Simulation summary

a free-standing (001) film of 6 cation layers cut from monoclinic (P21/c) ZrO2, 2×1 cell, bare, doped with 1 Al for Zr and 1 F for O per 54 Å² cell, dopants in the middle layers
functional: r2SCAN+rVV10
remark: not checked against measurements
average bond-vector change from doping in the 1-from-surface cation layer, both-face mean: 0.06 angstrom
average bond-vector change from doping in the 2-from-surface cation layer, both-face mean: 0.09 angstrom
average bond-vector change from doping in the 3-from-surface cation layer, both-face mean: 0.15 angstrom

unsupported (111) nanosheet comprising 6 cationic layers of orthorhombic Pca21-HfO2, polar axis c, with 1 × (OH⁻ added on the positive face and H⁺ added on the negative face), doped with 1 Ti for Hf per 45 Å² cell, dopants in the outermost cation layer at the polarization's positive face
functional: r2SCAN+rVV10
remark: not checked against measurements
mean Δ bond vector, doped vs undoped, cation layer 1 from the positive end of the polarization: 0.10 angstrom
mean Δ bond vector, doped vs undoped, cation layer 2 from the positive end of the polarization: 0.02 angstrom
mean Δ bond vector, doped vs undoped, cation layer 3 from the positive end of the polarization: 0.01 angstrom
mean Δ bond vector, doped vs undoped, cation layer 4 from the positive end of the polarization: 0.00 angstrom
mean Δ bond vector, doped vs undoped, cation layer 5 from the positive end of the polarization: 0.00 angstrom
mean Δ bond vector, doped vs undoped, cation layer 6 from the positive end of the polarization: 0.00 angstrom

a free-standing (001) film of 6 cation layers cut from monoclinic (P21/c) Hf0.5Zr0.5O2, Hf and Zr in alternate planes, 2×1 cell, bare, doped with 1 Ce for Hf per 53 Å² cell, dopants in the outermost cation layer at the face with the lower vacuum level before doping
functional: r2SCAN+rVV10
remark: not checked against measurements
dopant-induced mean bond-vector change of cation layer 1 (layers counted from the face with the higher vacuum level prior to doping): 0.00 angstrom
dopant-induced mean bond-vector change of cation layer 2 (layers counted from the face with the higher vacuum level prior to doping): 0.00 angstrom
dopant-induced mean bond-vector change of cation layer 3 (layers counted from the face with the higher vacuum level prior to doping): 0.01 angstrom
dopant-induced mean bond-vector change of cation layer 4 (layers counted from the face with the higher vacuum level prior to doping): 0.01 angstrom
dopant-induced mean bond-vector change of cation layer 5 (layers counted from the face with the higher vacuum level prior to doping): 0.05 angstrom
dopant-induced mean bond-vector change of cation layer 6 (layers counted from the face with the higher vacuum level prior to doping): 0.14 angstrom

unsupported (100) nanosheet comprising 6 cationic layers of orthorhombic Pca21-HfO2, polar axis c, 1×2 cell, bare, doped with 1 Ca for Hf and 1 O vacancy per 51 Å² cell, dopants in the second cation layer
functional: r2SCAN+rVV10
remark: not checked against measurements; includes a move of the O vacancy to the surface
mean doping-induced bond-vector change in cation layer 1 from the dopant-side face: 0.58 angstrom
mean doping-induced bond-vector change in cation layer 2 from the dopant-side face: 0.42 angstrom
mean doping-induced bond-vector change in cation layer 3 from the dopant-side face: 0.18 angstrom
mean doping-induced bond-vector change in cation layer 4 from the dopant-side face: 0.03 angstrom
mean doping-induced bond-vector change in cation layer 5 from the dopant-side face: 0.02 angstrom
mean doping-induced bond-vector change in cation layer 6 from the dopant-side face: 0.01 angstrom

free-standing Hf0.5Zr0.5O2 slab (parent phase: monoclinic P21/c, orientation: (001), cation layers: 6), Hf and Zr in alternate planes, 2×1 cell, bare, doped with 1 La for Hf and 1 interstitial H per 53 Å² cell, dopants in the outermost cation layer at the face with the lower vacuum level before doping
functional: r2SCAN+rVV10
remark: not checked against measurements
dopant-induced mean bond-vector change of cation layer 1 (layers counted from the face with the higher vacuum level prior to doping): 0.02 angstrom
dopant-induced mean bond-vector change of cation layer 2 (layers counted from the face with the higher vacuum level prior to doping): 0.02 angstrom
dopant-induced mean bond-vector change of cation layer 3 (layers counted from the face with the higher vacuum level prior to doping): 0.04 angstrom
dopant-induced mean bond-vector change of cation layer 4 (layers counted from the face with the higher vacuum level prior to doping): 0.08 angstrom
dopant-induced mean bond-vector change of cation layer 5 (layers counted from the face with the higher vacuum level prior to doping): 0.20 angstrom
dopant-induced mean bond-vector change of cation layer 6 (layers counted from the face with the higher vacuum level prior to doping): 0.63 angstrom

free-standing Hf0.5Zr0.5O2 slab (parent phase: monoclinic P21/c, orientation: (-111), cation layers: 6), Hf and Zr in alternate planes, bare, doped with 2 Sm for Hf and 1 O vacancy per 44 Å² cell, dopants in the second cation layer
functional: r2SCAN+rVV10
remark: not checked against measurements; includes a move of the O vacancy to the surface
mean doping-induced bond-vector change in cation layer 1 from the dopant-side face: 0.80 angstrom
mean doping-induced bond-vector change in cation layer 2 from the dopant-side face: 0.54 angstrom
mean doping-induced bond-vector change in cation layer 3 from the dopant-side face: 0.24 angstrom
mean doping-induced bond-vector change in cation layer 4 from the dopant-side face: 0.11 angstrom
mean doping-induced bond-vector change in cation layer 5 from the dopant-side face: 0.06 angstrom
mean doping-induced bond-vector change in cation layer 6 from the dopant-side face: 0.04 angstrom

a free-standing (-111) film of 6 cation layers cut from monoclinic (P21/c) HfO2, bare, doped with 2 Y for Hf and 1 O vacancy per 44 Å² cell, dopants in the outermost cation layer
functional: r2SCAN+rVV10
remark: not checked against measurements
mean doping-induced bond-vector change in cation layer 1 from the dopant-side face: 0.45 angstrom
mean doping-induced bond-vector change in cation layer 2 from the dopant-side face: 0.08 angstrom
mean doping-induced bond-vector change in cation layer 3 from the dopant-side face: 0.02 angstrom
mean doping-induced bond-vector change in cation layer 4 from the dopant-side face: 0.01 angstrom
mean doping-induced bond-vector change in cation layer 5 from the dopant-side face: 0.00 angstrom
mean doping-induced bond-vector change in cation layer 6 from the dopant-side face: 0.01 angstrom

a free-standing (101) film of 6 cation layers cut from tetragonal (P42/nmc) HfO2, indexed on a 3.6 × 3.6 × 5.2 Å cell, bare, doped with 2 Sm for Hf and 1 O vacancy per 45 Å² cell, dopants in the middle layers
functional: r2SCAN+rVV10
remark: not checked against measurements; the doped film is only metastable
average bond-vector change from doping in the 1-from-surface cation layer, both-face mean: 0.20 angstrom
average bond-vector change from doping in the 2-from-surface cation layer, both-face mean: 0.29 angstrom
average bond-vector change from doping in the 3-from-surface cation layer, both-face mean: 0.27 angstrom

a free-standing (101) film of 6 cation layers cut from tetragonal (P42/nmc) Hf0.5Zr0.5O2, indexed on a 3.6 × 3.6 × 5.2 Å cell, Hf and Zr in alternate planes, bare, doped with 2 Y for Hf and 1 O vacancy per 45 Å² cell, dopants in the middle layers
functional: r2SCAN+rVV10
remark: not checked against measurements; the doped film is only metastable
average bond-vector change from doping in the 1-from-surface cation layer, both-face mean: 0.20 angstrom
average bond-vector change from doping in the 2-from-surface cation layer, both-face mean: 0.28 angstrom
average bond-vector change from doping in the 3-from-surface cation layer, both-face mean: 0.23 angstrom

free-standing ZrO2 slab (parent phase: monoclinic P21/c, orientation: (001), cation layers: 6), 2×1 cell, bare, doped with 2 N for O and 1 O vacancy per 54 Å² cell, dopants in the middle layers
functional: r2SCAN+rVV10
remark: not checked against measurements; the doped film is only metastable
average bond-vector change from doping in the 1-from-surface cation layer, both-face mean: 0.06 angstrom
average bond-vector change from doping in the 2-from-surface cation layer, both-face mean: 0.08 angstrom
average bond-vector change from doping in the 3-from-surface cation layer, both-face mean: 0.27 angstrom

unsupported (010) nanosheet comprising 6 cationic layers of orthorhombic Pca21-Hf0.5Zr0.5O2, polar axis c, Hf and Zr in alternate planes, 2×1 cell, bare, doped with 1 Ti for Hf per 53 Å² cell, dopants in the second cation layer
functional: r2SCAN+rVV10
remark: not checked against measurements
mean doping-induced bond-vector change in cation layer 1 from the dopant-side face: 0.10 angstrom
mean doping-induced bond-vector change in cation layer 2 from the dopant-side face: 0.15 angstrom
mean doping-induced bond-vector change in cation layer 3 from the dopant-side face: 0.08 angstrom
mean doping-induced bond-vector change in cation layer 4 from the dopant-side face: 0.02 angstrom
mean doping-induced bond-vector change in cation layer 5 from the dopant-side face: 0.01 angstrom
mean doping-induced bond-vector change in cation layer 6 from the dopant-side face: 0.01 angstrom

a free-standing (100) film of 7 cation layers cut from rock salt (Fm-3m) MgO, 3×3 cell, bare, doped with 1 Zn for Mg per 79 Å² cell, dopants in the second cation layer
functional: r2SCAN+rVV10
remark: not checked against measurements
mean doping-induced bond-vector change in cation layer 1 from the dopant-side face: 0.01 angstrom
mean doping-induced bond-vector change in cation layer 2 from the dopant-side face: 0.01 angstrom
mean doping-induced bond-vector change in cation layer 3 from the dopant-side face: 0.01 angstrom
mean doping-induced bond-vector change in cation layer 4 from the dopant-side face: 0.00 angstrom
mean doping-induced bond-vector change in cation layer 5 from the dopant-side face: 0.00 angstrom
mean doping-induced bond-vector change in cation layer 6 from the dopant-side face: 0.00 angstrom